DFT results

| formula | symmetry | case | theory | remark | result |
|---|---|---|---|---|---|
| Ta2Al3 | Fdd2 | (100) surface, 9.1 Å film | DFT-r2SCAN | - | density of states within about 0.2 eV of the Fermi energy 0.363 states/eV per atom |
| monoclinic PdTe5 | P2/m | - | DFT-HSE06 | - | density of states within about 0.2 eV of the Fermi energy 0.323 states/eV per atom |
| monoclinic WTi4 | P21/m | - | rev-vdW-DF2 | - | density of states within about 0.2 eV of the Fermi energy 1.409 states/eV per atom |
| tetragonal Pt8V | I4/mmm | (110) surface, slab thickness = 5.9 Å | DFT-HSE06 | - | density of states within about 0.2 eV of the Fermi energy 0.551 states/eV per atom |
| monoclinic Zr5CaN6 | C2/m | (010) surface, slab thickness = 14.6 Å | r2SCAN+SOC | - | density of states within about 0.2 eV of the Fermi energy 0.315 states/eV per atom |
| rhombohedral VTa2C2 | R-3m | (11-20) surface, slab thickness = 7.7 Å | HISS+SOC | - | density of states within about 0.2 eV of the Fermi energy 0.349 states/eV per atom |
| Au5Ag6Cu | Immm | (001) surface, 6.0 Å film | rev-vdW-DF2 | doubtful | density of states within about 0.2 eV of the Fermi energy 0.352 states/eV per atom |
| triclinic Cu2NiLa | P-1 | (110) surface, slab thickness = 12.1 Å | HSEsol | - | density of states within about 0.2 eV of the Fermi energy 0.370 states/eV per atom |
| NiB | I41/amd | - | r2SCAN+rVV10 | - | density of states within about 0.2 eV of the Fermi energy 0.545 states/eV per atom |
| Ti7Nb3 | C2/m | - | DFT-HSE06 | - | density of states within about 0.2 eV of the Fermi energy 1.079 states/eV per atom |
| tetragonal U3Si | I4/mcm | - | DFT (LDA) | - | density of states within about 0.2 eV of the Fermi energy 2.244 states/eV per atom |
| Co5Ir4 | - | slab cut parallel to the (110) plane, approximately 11 Å thick, {100} in cubic notation, with rhodium replacing the outermost cobalt | DFT-r2SCAN | - | density of states within about 0.2 eV of the Fermi energy 1.272 states/eV per atom; degree of spin polarisation around EF -8.27 %; highest spin moment of any atom 1.915 Bohr magnetons |
| LaPdAuGe2 | P4/nmm | - | vdW-DF-cx | - | density of states within about 0.2 eV of the Fermi energy 0.401 states/eV per atom |
| hexagonal Ir3RuLa2 | P63/mmc | (10-10) surface, slab thickness = 14.1 Å | DFT-r2SCAN | - | density of states within about 0.2 eV of the Fermi energy 0.821 states/eV per atom |
| ZnPtTi4 | - | slab cut parallel to the (101) plane, ~9 Å thick, outermost Ti replaced by Nb | DFT-r2SCAN | - | density of states within about 0.2 eV of the Fermi energy 0.941 states/eV per atom |
| cubic ZnCuAs | F-43m | - | DFT-PBEsol | - | density of states within about 0.2 eV of the Fermi energy 0.247 states/eV per atom; average Fermi velocity 8.369 10⁵ m/s |